formula, symmetry, theory, remark, result
K2LiSb, Cmcm, "an optimally tuned hybrid (PBE-based, with a spin-orbit correction)", -, computed energy difference ΔE_g between the smallest direct and fundamental band gaps using the optimally tuned (OT) hybrid 0.10 eV
K5Co2F12, C2/m, r2SCAN+U, the magnetic order is undecided, net spin moment 0.16 Bohr magnetons per atom
KFe2F7, I4/mmm, PBE, -, E_form -2.27 eV/atom
CsMoCl4, P4/mbm, r2SCAN+rVV10, -, E_form -1.61 eV/atom
V2MnB2, P4/mbm, r2SCAN, -, net spin moment 0.00 Bohr magnetons per atom
Cd2Ni3F15, R3, r2SCAN+U, -, D_calc 4.68 g/cm³
LaWO4Br, P-1, a fit to the RPA's screening (on r2SCAN's bands), -, range-separation parameter of the model dielectric function 1.28 Å⁻¹
W2Ir2PtB5, Imm2, r2SCAN, -, net spin moment 0.00 Bohr magnetons per atom